First-principles data

- In3 Ir1 Mg3 (#194): r2SCAN ρλ along the worst axis 19.2 ×10⁻¹⁶ Ω m²